DFT results

amorphous indium gallium zinc oxide with an atomic ratio of In:Ga:Zn = 1:2:1, Zn atom (bonded to 4 O; 2.83 Å from the defect) at interstitial H (charge -1; as H on metal; nearest metals Zn at 1.8 Å, In at 1.9 Å, Zn at 2.8 Å, Ga at 3.0 Å and Zn at 3.2 Å) / HSE06 on r2SCAN geometries (remark: such values missed their lab check; a learned potential made the glass; usually not the lowest form at this charge; includes a lasting rearrangement of the glass) / electric quadrupole interaction constant C_Q(⁶⁷Zn): -21.6 MHz
amorphous indium gallium zinc oxide with an atomic ratio of In:Ga:Zn = 2:1:3, Zn atom (bonded to 3 O; to 4 O without the defect; 2.41 Å from the defect) at an O vacancy holding one H (charge +1; as H on metal; the missing O was bonded to 1 In, 1 Ga and 2 Zn; nearest metals Ga at 1.8 Å, Zn at 2.0 Å, Zn at 2.4 Å, In at 2.6 Å and Zn at 3.5 Å) / r²SCAN (remark: such values missed their lab check; a learned potential made the glass) / electric quadrupole interaction constant C_Q(⁶⁷Zn): 52.5 MHz / asymmetry ηQ of the quadrupole coupling tensor: 0.26
amorphous indium gallium zinc oxide with an atomic ratio of In:Ga:Zn = 1:1:4, Zn atom (bonded to 4 O; 2.20 Å from the defect) at interstitial H (charge -1; as a hydroxyl; nearest metals Zn at 2.2 Å, Zn at 2.3 Å, In at 2.5 Å, Zn at 2.7 Å and Zn at 2.9 Å) / LAK on r2SCAN geometries (remark: such values missed their lab check; a learned potential made the glass; metals trap two of the electrons, and in HSE06 such forms are almost never as stable as charge +1; includes a lasting rearrangement of the glass) / electric quadrupole interaction constant C_Q(⁶⁷Zn): -22.8 MHz
amorphous indium gallium zinc oxide with an atomic ratio of In:Ga:Zn = 3:1:2, Zn atom (bonded to 4 O; 3.58 Å from the defect) at an O vacancy (charge +2; the missing O was bonded to 1 In and 2 Zn; nearest metals Zn at 2.2 Å, In at 2.6 Å, Zn at 2.9 Å, Zn at 3.2 Å and In at 3.2 Å) / LAK on r2SCAN geometries (remark: such values missed their lab check; a learned potential made the glass) / electric quadrupole interaction constant C_Q(⁶⁷Zn): 20.3 MHz